DFT results

Cs3KMn2Br8 [P-3m1] | r2SCAN+U+rVV10 | 4p-projected electron count per Br site in the occupied bands: 5.7 | VBM-referenced center of mass of the occupied Br 4p partial DOS: -1.40 eV